Calculated properties

Compound & Case & Method & Shortest bond length from Ba to the ligand's phenolic O [Å] & Longest bond length from Ba to the ligand's phenolic O [Å] & Shortest Ba–OH2 bond length [Å] & Maximum Ba–O(water) bond length [Å] \\
\hline
aqueous [Ba(C₆H₄O₂)(H₂O)₆] complex & distorted dodecahedral, singlet, ligand bound by 2 phenolic O; ligand, in any protonation state: catecholate & B3LYP-D4/C-PCM with no outer waters & 2.701 & 2.725 & 2.801 & 2.979 \\